DFT results

Q: What does PBEsol give for Ni₃TlN (Pm3̄m)?
A: The cell volume per atom is 11 Å³/atom.